Calculated properties

Task: estimate the vdW-DF-C09 result for Pt2Ni3Pd3Ge4Si4 [No. 107].
Answer: average DOS within approximately ±0.4 eV of the Fermi level 0.296 states/eV per atom

Q: What does DFT-PBEsol give for RuCu8 [No. 12]?
A: The average DOS within approximately ±0.4 eV of the Fermi level is 0.716 states/eV per atom.

Task: estimate the DFT-HSE06 result for a neutral Xe interstitial in Sc2AgSi2 [P4/mbm] (30-atom cell).
Answer: average DOS within approximately ±0.4 eV of the Fermi level 0.304 states/eV per atom

Q: What does TASK give for Hf incorporated on the Ti sublattice (6-fold site) in Ti2Ni [No. 227] (site fraction 1/16)?
A: The average DOS within approximately ±0.4 eV of the Fermi level is 1.026 states/eV per atom.

Task: estimate the DFT-HSE06 result for a neutral Sn antisite on the In site in MnIn2SnO6 [No. 148] (30-atom host supercell) (remark: not the ground state).
Answer: average DOS within approximately ±0.4 eV of the Fermi level 0.038 states/eV per atom, spin polarisation in the vicinity of the Fermi level -4.66 %, total magnetization of the cell 14.98 Bohr magnetons and max. atomic spin moment ms 4.449 Bohr magnetons

Task: estimate the r²SCAN+rVV10 result for Pt substituting for Ni in HfNbNiGe2 [C2/m] (1 in 6).
Answer: average DOS within approximately ±0.4 eV of the Fermi level 0.464 states/eV per atom

Task: estimate the r²SCAN+D3(BJ)-ATM result for S incorporated on the Cl sublattice in Cs2TaClBr5 [No. 107] (site fraction 1/4).
Answer: average DOS within approximately ±0.4 eV of the Fermi level 0.671 states/eV per atom

Q: What does DFT (LDA) give for a neutral N vacancy (next to 1 Al and 3 Ga) in GaAl2N2P [P3m1] (24-atom cell)?
A: The average DOS within approximately ±0.4 eV of the Fermi level is 0.170 states/eV per atom.

Q: What does sX-LDA give for Ba substituting for Ca in Sr3Ca2Sb3 [P63/mcm] (1 in 8)?
A: The average DOS within approximately ±0.4 eV of the Fermi level is 0.300 states/eV per atom.

Q: What does HSE12 give for a neutral vacancy on the W sublattice (next to 8 Ti and 6 W) in TiW [No. 59] (32-atom host supercell)?
A: The average DOS within approximately ±0.4 eV of the Fermi level is 0.783 states/eV per atom.

Q: What does DFT-PBEsol give for a neutral O interstitial in B2 ScPd (32-atom host supercell)?
A: The average DOS within approximately ±0.4 eV of the Fermi level is 0.687 states/eV per atom.

Q: What does MS-B86bl give for Cd incorporated on the Au sublattice (next to 8 Au, 3 In and 1 Pd) in PdAu3In2 [No. 12] (site fraction 1/18)?
A: The average DOS within approximately ±0.4 eV of the Fermi level is 0.312 states/eV per atom.